Computed values

crystal, space group, case, measured, functional, remark, result
rhombohedral In2NSb, No. 160, -, -, PBE, -, cell volume per atom 25.5 Å3/atom
monoclinic FeOCl, No. 13, "S substituting for Cl (S_Cl), substituted fraction x = 1/12", -, HSE06, -, total magnetic moment per cell 1 μ_B; largest atomic spin magnetic moment 3.894 μ_B
rock-salt LaSb, No. 225, "neutral La vacancy (V_La), 32-atom simulation cell", -, PBEsol, -, DOS within ~0.4 eV of EF 0.384 states/eV per atom
rhombohedral ordered Sc0.8Al0.1Ga0.1N, No. 166, -, -, LDA (VWN), doubtful: it includes the strain energy of another functional's geometry, "E_mix (ref. Sc4GaN5 and Sc4AlN5, both R-3m) 0.680 meV per atom"
rhombohedral ordered InP0.5Sb0.5, No. 160, -, -, PBE, -, DOS within ~0.2 eV of EF 0.060 states/eV per atom
orthorhombic ordered W0.75Mo0.25(010) surface, No. 65, 6.7 Å thick, -, r2SCAN, doubtful: it includes the strain energy of another functional's geometry, surface energy σ 3.45 J/m^2
alpha-PbF2, Pnma, -, "PbF2 (CaF2 type, Fm-3m): band gap = 5.0 eV (approximate)", HSE06@PBE, -, calculated band-gap energy 5.53 eV
trigonal ordered ZnS0.5Se0.5, No. 156, "Cd substituting for Zn (Cd_Zn) (next to 3 S and 1 Se), substituted fraction x = 1/18", -, PBEsol, -, "lattice parameter along the a axis 3.897 Å; lattice parameter c 6.400 Å; ⟨dNN⟩ (dopant site, 4-fold coordination) 2.534 Å; relative change in volume per atom 1.390 %"
monoclinic MgGeO3, No. 12, -, MgGeO3 (phase not stated): formation enthalpy = -1208.3 kJ/mol (298 K), revPBE, doubtful: it includes the strain energy of another functional's geometry, formation enthalpy -1.90 eV per atom
Heusler InCu2Sc(110) surface, No. 225, 9.1 Å thick, -, WC, -, work function Φ 3.84 eV
orthorhombic AlIn2As2Sb, No. 44, -, -, SevenNet-l3i5 (machine-learned potential), -, formation enthalpy -0.23 eV per atom
Sb2Se2Te, R3m, "sheet, 1 layer", -, HSE06, -, calculated direct band gap 1.290 eV